Calculated properties

Task: estimate the RPBE//rev-vdW-DF2 result for the dissociation of adsorbed SiI$_2$OCH$_3$ into adsorbed SiIOCH$_3$ and adsorbed I on the Si-terminated (021) surface of ZrSi$_2$ (c < a < b setting) (remark: not checked against measurements).
Answer: reaction energy (each species adsorbed separately) -0.73 eV

Task: estimate the HSE06-D3(BJ)//r2SCAN+rVV10 result for the reaction AsH3(g) → AsH2* + H* (dissociative adsorption; AsH2 goes to the Ge atom and H to the P atom) at the two atoms of one dimer (bare Ge and bare P) on clean Ge(001)-2×1 (2.56 nm² cell) (remark: not checked against measurements; its electronic state is in doubt).
Answer: reaction energy (from the separated reactants to the product) -1.66 eV

Q: What does rev-vdW-DF2 give for Ti(CH$_3$)Cl$_3$* → Ti(CH$_3$)Cl$_2$* + Cl* on Si/Ti-terminated Ti$_5$Si$_3$(0001) (remark: this method puts whole depositions too far uphill; the program warned about an electronic state)?
A: The reaction energy (each species adsorbed separately) is -1.91 eV.

Q: What does RPBE//rev-vdW-DF2 give for the reaction Rh(EtCp)(chd)* → Rh(chd)* + (EtCp)* on Rh(100) (chd: 1,3-cyclohexadiene) (remark: this method puts whole depositions too far uphill)?
A: The reaction energy (each species adsorbed separately) is -2.03 eV.

Task: estimate the optB88-vdW//rev-vdW-DF2 result for the reaction Al(EtCp)I* → AlI* + (EtCp)* on Al-terminated Ni2Al3(10-11) (remark: this method puts whole depositions too far uphill).
Answer: reaction energy (each species adsorbed separately) -0.58 eV

Task: estimate the rev-vdW-DF2//r2SCAN+rVV10 result for the ligand transfer F* + SiI4 → I* + SiFI3, which hands I to a top La atom (originally bonded to 9 F) on (0001) LaF$_3$ (simulation cell with a 1.33 nm² cross-section parallel to the surface) (remark: not checked against measurements; other bonds change too).
Answer: reaction energy (from the separated reactants to the separated products) -0.55 eV, reaction energy (from the separated reactants to the adsorbed products, before desorption) -1.22 eV and desorption energy of the gaseous product 0.67 eV

Task: estimate the rev-vdW-DF2 on r2SCAN+rVV10 geometries result for the reaction Si-O + HBr → Si-Br + H-O of one molecule with one Si-O bond in amorphous SiO2 of ordinary density, built by bond switching (mean over 3 typical bonds) (remark: the same calculation in r2SCAN+rVV10 missed its lab check on reaction energies; the glass is a bond-switching model; at some sites the attacked bond doesn't fully break).
Answer: reaction energy (from the free gas and the empty glass, negative if favourable) 1.49 eV

Q: What does RPBE//r2SCAN+rVV10 give for the reaction SiH2Cl2(g) → SiH2Cl* + Cl* (dissociative adsorption; SiH2Cl goes to the Ge atom and Cl to the B atom) at the two atoms of one dimer (bare Ge and bare B) on otherwise H-covered Ge(001)-2×1 (2.56 nm² cell) (remark: not checked against measurements; its electronic state is in doubt)?
A: The reaction energy (from the separated reactants to the product) is -0.67 eV.

Q: What does RPBE//r2SCAN+rVV10 give for the etch step (*Ge)2GeH2 + H(g) → (*Ge)GeH3 + *Ge• (H• breaking the Ge-Ge back bond; once the site has reacted with 1 H2) on Ge(100)-2×1 with the dangling bond of every dimer atom saturated by one H (computational cell spanning 1.28 nm² in the surface plane) (remark: not checked against measurements)?
A: The reaction energy (from the separated reactants to the product) is -1.05 eV.

Task: estimate the rev-vdW-DF2 result for the step CNH$_2$* → NH$_2$* + C* on θ-CuAl$_2$(101) terminated by both Al and Cu (remark: not checked against measurements; the surface itself rearranges).
Answer: reaction energy (each species adsorbed separately) -0.77 eV

Task: estimate the optB88-vdW//rev-vdW-DF2 result for the reaction Ru(acac)2(CO)2* → Ru(acac)2(CO)* + CO* on Al-terminated RuAl(100) (acac: acetylacetonate) (remark: this method puts whole depositions too far uphill).
Answer: reaction energy (each species adsorbed separately) -0.55 eV

Task: estimate the rev-vdW-DF2 result for the dissociation of adsorbed SiI$_2$OCH$_3$ to adsorbed CH$_3$O and SiI$_2$ on Si-terminated HfSi(210) (lattice constants b < c < a) (remark: not checked against measurements).
Answer: reaction energy (each species adsorbed separately) -0.10 eV

Q: What does rev-vdW-DF2 give for adsorbed SiBrN(CH$_3$)$_2$ splitting into adsorbed N(CH$_3$)$_2$ and SiBr on tetragonal MoSi$_2$(110) with Mo/Si termination (remark: not checked against measurements)?
A: The reaction energy (each species adsorbed separately) is 0.28 eV.

Task: estimate the RPBE//rev-vdW-DF2 result for CHCN(ads) → CH(ads) + CN(ads) on mixed-terminated (Co/Si) CoSi$_2$(110) (remark: not checked against measurements).
Answer: reaction energy (each species adsorbed separately) 0.24 eV

Q: What does rev-vdW-DF2//r2SCAN+rVV10 give for the etch step *OH + *OH → *O + H2O(g) (H2O forming from OH and a neighbouring OH; once the site has reacted with 2 HCl) on clean IrO$_2$(110) (simulation cell with a 1.20 nm² cross-section parallel to the surface) (remark: not checked against measurements; its electronic state is in doubt; the initial surface may have a lower form)?
A: The reaction energy (to the adsorbed products, before desorption) is 1.34 eV.

Q: What does rev-vdW-DF2 give for the reaction Al(N(CH3)2)Br2* → Al(N(CH3)2)Br* + Br* on Al-terminated D023-ZrAl3(110) (remark: this method puts whole depositions too far uphill)?
A: The reaction energy (each species adsorbed separately) is -0.09 eV.